At the ωB97X-D3(BJ) level, gaseous NbH5 (name: niobium pentahydride) shows a shortest Nb-H distance (center to ligand) of 1.731 Å, a longest Nb-H distance (center to ligand) of 1.778 Å, a smallest H-Nb-H angle of 74 degrees and a largest H-Nb-H angle of 121 degrees.